SevenNet-0 (machine-learned potential) run on Nb2WMo [Fm-3m], (110) surface, 4.5 Å film finished: surface energy = 2.5 J/m2